DFT results

Compound	Space group	Case	Functional	Remark	Result
GaAlSb2	R3m	+2.4% biaxial strain in the (0001) plane, other dimensions held	PET-OMAD-S (machine-learned potential)	-	lowest optical phonon at the zone centre (negative if imaginary) 52.91 cm⁻¹
rhombohedral Li$_2$TaPO$_6$	R3, #146	-	PW91	doubtful: it includes the strain energy of another functional's geometry	formation energy -2.32 eV/atom
orthorhombic Li$_2$MnNbO$_4$	Imma, #74	(010) plane strained biaxially by +0.75%	MACE-MPA-0 (machine-learned potential)	-	energy relative to the unstrained cell 0.684 meV/atom; mean in-plane stress, positive in tension 1.380 GPa
HfVN2	P4/mmm	spins ferromagnetic	DFT (PBEsol)	-	formation energy -1.51 eV/atom
KLaSnNbO6	F-43m	at 2.5 GPa	DFT (PBEsol)	-	volume 13.0 Å³/atom
ScCdInO4	R3m	at 7.5 GPa	r2SCAN meta-GGA	-	calculated band gap 1.86 eV
AsCl$_3$	-	2D slab	DFT-LDA	-	calculated smallest direct gap 3.143 eV
orthorhombic WVO$_4$	Cmmm, #65	-1% uniaxial deformation along [010]	DFT (PBE)	-	lattice constant a 6.641 Å; lattice constant b 6.784 Å; lattice constant c 2.876 Å; density 7.659 g/cm³; mean distance to the nearest neighbour 1.957 Å; shortest distance from O to its first shell of neighbours 1.941 Å
trigonal PbGe$_2$SnTe$_5$	P3m1, #156	-	rev-vdW-DF2	-	density of states within about 0.2 eV of the Fermi level 0.517 states/eV per atom
Sr2TiNbO6	P4/mmm	-2% biaxial strain in the (001) plane	r2SCAN+rVV10	-	calculated band gap 0.00 eV
monoclinic InAlS$_3$	Cm, #8	-2% uniaxial deformation along [010]	revPBE+D3(BJ)	-	electron effective mass 0.35 m_e
Al3BAs4	P-43m	-	DFT (PBE)	doubtful	mean electronic relative permittivity 10.96
Ge3Si	P3m1	+2.4% biaxial strain in the (0001) plane	rev-vdW-DF2	doubtful	energy relative to the unstrained cell 12.17 meV/atom
hexagonal Cd$_3$Al$_2$Si$_3$C$_2$	P-6m2, #187	P = 3 GPa	PET-OMat-S (machine-learned potential)	-	volume 17.5 Å³/atom
MoTe2	-	sheet, -1% biaxial strain in its plane	HSE06 hybrid DFT	-	ionization potential 5.18 eV
rhombohedral InBPSb	R3m, #160	-	DFT (PBEsol)	-	formation energy 0.13 eV/atom
tetragonal PbSrHf$_2$O$_6$	P4mm, #99	-	DFT (PBEsol)	without LO-TO splitting	highest zone-center phonon 758 cm-1
hexagonal VReS2Te2	P-6m2, no. 187	+0.75% biaxial strain in the (0001) plane	PBE+D3(BJ)	-	density of states within about 0.2 eV of the Fermi level 0.568 states/eV per atom; energy relative to the unstrained cell 1.175 meV/atom; mean in-plane stress, positive in tension 1.446 GPa
orthorhombic MoIrCoNi	Pmmm, #47	-	DFT (PBEsol)	-	density of states within about 0.2 eV of the Fermi level 1.092 states/eV per atom; mean Fermi velocity 2.418 10⁵ m/s
trigonal MgAl$_2$SnO$_6$	P-3m1, #164	(0001) plane strained biaxially by -2%	vdW-DF2	-	calculated band gap 0.00 eV
tetragonal ZrTi$_2$N$_3$	I4/mmm, #139	ε = -4.5% along [100], all other strain components zero	DFT (PBEsol)	-	mean distance to the nearest neighbour 2.070 Å; shortest distance from Zr to its first shell of neighbours 2.128 Å; longest distance from Zr to its first shell of neighbours 2.211 Å
cubic BaTaO$_3$	Pm-3m, #221	lattice fixed to that of BaPaO$_3$	MACE-MPA-0 (machine-learned potential)	-	longitudinal speed of sound in a polycrystal 3.554 km/s; transverse speed of sound in a polycrystal 2.225 km/s; elastic Debye temperature 278.4 K
hexagonal Y$_2$MnFeO$_6$	P-6m2, #187	-	DFT (PBE)	not the ground state	density of states within about 0.2 eV of the Fermi level 0.278 states/eV per atom; spin polarisation near the Fermi level 40.63 %; largest spin moment on one atom 3.248 μB
tetragonal Sr$_2$TiBiO$_6$	P4/mmm, #123	-	optB88-vdW	-	volume 14.4 Å³/atom
orthorhombic RbScHf$_2$O$_6$	Amm2, #38	-	r2SCAN meta-GGA	-	formation energy -3.43 eV/atom
rhombohedral VCoNiSi$_3$	R3m, #160	+3.6% uniaxial deformation along [0001]	r2SCAN meta-GGA	-	volume 13.2 Å³/atom
monoclinic HfSiN$_2$O	Cm, #8	-	DFT (PBEsol)	-	electron effective mass 0.99 m_e
monoclinic Ta$_2$Nb$_3$C$_5$	C2/m, #12	-	r2SCAN meta-GGA	-	density of states within about 0.2 eV of the Fermi level 0.331 states/eV per atom
tetragonal ZrSiTe	P4/nmm, #129	+1% (100) biaxial strain, out-of-plane dimension fixed	PET-OMat-S+D3(BJ) (machine-learned potential)	-	energy relative to the unstrained cell 2.945 meV/atom; mean in-plane stress, positive in tension 2.196 GPa
monoclinic WSiC$_2$	Cm, #8	(001) plane strained biaxially by -2.4%	PET-OMat-S (machine-learned potential)	-	volume 11.4 Å³/atom
orthorhombic SiGeO$_4$	Cmmm, #65	-	DFT (PBE)	-	lowest optical phonon at the zone centre (negative if imaginary) 184.9 cm⁻¹; mean electronic relative permittivity 3.942
trigonal Mg$_2$STe	P3m1, #156	-	DFT-LDA	-	lattice constant a 4.239 Å; lattice constant c 6.880 Å; density 3.230 g/cm³; mean distance to the nearest neighbour 2.511 Å